[DFT (r2SCAN)] CaAl₂TaS₆ (P-1): computed band gap = 0.33 eV
[DFT (r2SCAN)] Pa₂AlC₂ (Pnma): computed band gap = 0.00 eV
[hybrid DFT (HSE06)] Mg3MnRu3Sb3O20 (Cmm2): computed band gap = 0.78 eV
[r2SCAN+rVV10] Zn2InO4 (P-1): computed band gap = 1.33 eV
[GW (G0W0 from r2SCAN)] NaLiTi₂H₂F₁₂ (P1), start: r²SCAN: computed band gap = 9.13 eV
[hybrid DFT (HSE06)] KSrBe₂(BO₃)₂F (P6₃/m): computed band gap = 6.74 eV
[DFT (r2SCAN)] NdZr₃Ta₂ (P2₁/c) (remark: 4f levels left out): computed band gap = 0.00 eV
[DFT (r2SCAN)] WReCo4B2 (Amm2): computed band gap = 0.00 eV